Calculated properties

- CSi2N4 (P21/m, No. 11), +2% uniaxial strain along [010]: DFT-PBEsol E(ε) − E(0) 5.151 meV/atom, uniaxial normal stress (compression negative) 8.974 GPa
- FeCo7 (Cmm2, No. 35), +2% uniaxial strain along [010], other dimensions held: MACE-MPA-0 (machine-learned potential) E(ε) − E(0) 4.615 meV/atom, uniaxial normal stress (compression negative) 6.490 GPa
- rutile GeO2 (P42/mnm), +1% biaxial strain in the (001) plane, other dimensions held: DFT-PBE E(ε) − E(0) 2.225 meV/atom, avg. in-plane stress (+ = tension) 3.917 GPa
- InGaZnO4 (R3m, No. 160), -1.2% uniaxial strain along [0001]: PET-OMAD-S+D3(BJ) (machine-learned potential) E(ε) − E(0) 0.928 meV/atom, uniaxial normal stress (compression negative) -2.151 GPa
- YSc4InN6 (Cm, No. 8), -3% uniaxial strain along [010]: PET-OMAD-S+D3(BJ) (machine-learned potential) E(ε) − E(0) 12.30 meV/atom, uniaxial normal stress (compression negative) -11.80 GPa
- 1T-HfSe2 (P-3m1), +1% biaxial strain in the (0001) plane: PBE+rVV10L E(ε) − E(0) 2.074 meV/atom, avg. in-plane stress (+ = tension) 1.294 GPa
- ordered In0.5Ga0.5P0.5As0.5 (Pmm2, No. 25), +1.5% biaxial strain in the (001) plane: DFT-PBE E(ε) − E(0) 3.000 meV/atom, avg. in-plane stress (+ = tension) 1.318 GPa
- Na4AuBiS4 (C2/m, No. 12), -1.2% uniaxial strain along [010]: PET-MAD-S 1.6 (machine-learned potential) E(ε) − E(0) 0.798 meV/atom, uniaxial normal stress (compression negative) -0.884 GPa
- ordered LiTa0.5Nb0.5O3 (R-3, No. 148), -1.5% uniaxial strain along [1-100]: DFT-PBE E(ε) − E(0) 1.847 meV/atom, uniaxial normal stress (compression negative) -3.334 GPa
- InGa5P6 (Cm, No. 8), -1.5% biaxial strain in the (001) plane: GFN1-xTB (tight binding) E(ε) − E(0) 3.726 meV/atom, avg. in-plane stress (+ = tension) -1.763 GPa
- PdAu (R-3m, No. 166), +1.5% biaxial strain in the (0001) plane: EAM (force field) E(ε) − E(0) 4.508 meV/atom, avg. in-plane stress (+ = tension) 2.931 GPa
- ordered Ge0.875Si0.125 (P3m1, No. 156), +1% biaxial strain in the (0001) plane, other dimensions held: Tersoff (force field) E(ε) − E(0) 2.761 meV/atom, avg. in-plane stress (+ = tension) 1.934 GPa
- ScZnAlO4 (R3m, No. 160), -3% biaxial strain in the (0001) plane: DFT-PBEsol E(ε) − E(0) 20.64 meV/atom, avg. in-plane stress (+ = tension) -10.80 GPa
- HfSn2GeO8 (Pmmm, No. 47), +0.8% biaxial strain in the (100) plane: DFT-r2SCAN E(ε) − E(0) 1.516 meV/atom, avg. in-plane stress (+ = tension) 2.860 GPa
- ordered GaP0.2As0.8 (R3m, No. 160), +1.5% biaxial strain in the (0001) plane, other dimensions held: PET-OMat-S (machine-learned potential) E(ε) − E(0) 4.968 meV/atom, avg. in-plane stress (+ = tension) 2.198 GPa
- Rb2AgSb (Cmcm), +1.6% biaxial strain in the (100) plane, other dimensions held: PET-OMat-S (machine-learned potential) E(ε) − E(0) 2.335 meV/atom, avg. in-plane stress (+ = tension) 0.577 GPa